Simulation summary

formula  space group  method  remark  average vF [10⁵ m/s]
InBSbAs  R3m, no. 160  vdW-DF-C09  doubtful  11.45